DFT results

| Compound | Symmetry | Functional | Remark | Mixing energy relative to IrAl and RhAl in the Pm-3m structure [meV per atom] |
|---|---|---|---|---|
| trigonal intermetallic IrRh2Al3 | P-3m1 | vdW-DF-cx | doubtful: it includes the strain energy of another functional's geometry | -4.953 |